Cu$_2$Bi$_2$CaO$_4$Te$_2$ in I4/mmm, #139 by r²SCAN+rVV10 → Ca 3d contribution to N(E$_F$) in states per eV per Ca atom 0.020, Bi 6s contribution to N(E$_F$) in states per eV per Bi atom 0.081, Bi 6p contribution to N(E$_F$) in states per eV per Bi atom 0.048, Cu 3d contribution to N(E$_F$) in states per eV per Cu atom 0.22, O 2p contribution to N(E$_F$) in states per eV per O atom 0.32, Te 5s contribution to N(E$_F$) in states per eV per Te atom 0.007
Sn$_2$AlAgBa in I$\bar{4}$m2, #119 by DFT-r2SCAN → Ba 5d contribution to N(E$_F$) in states per eV per Ba atom 0.18, Ag 4d contribution to N(E$_F$) in states per eV per Ag atom 0.043, Al 3p contribution to N(E$_F$) in states per eV per Al atom 0.11, Sn 5s contribution to N(E$_F$) in states per eV per Sn atom 0.030, Sn 5p contribution to N(E$_F$) in states per eV per Sn atom 0.24
SrIrAl5 in P4/mmm by DFT-r2SCAN → Sr 4d contribution to N(E$_F$) in states per eV per Sr atom 0.37, Ir 5d contribution to N(E$_F$) in states per eV per Ir atom 0.24, Al 3p contribution to N(E$_F$) in states per eV per Al atom 0.22
CuRh$_2$Sr in R3m, #160 by DFT-r2SCAN → Sr 4d contribution to N(E$_F$) in states per eV per Sr atom 0.13, Rh 4d contribution to N(E$_F$) in states per eV per Rh atom 1.16, Cu 3d contribution to N(E$_F$) in states per eV per Cu atom 0.22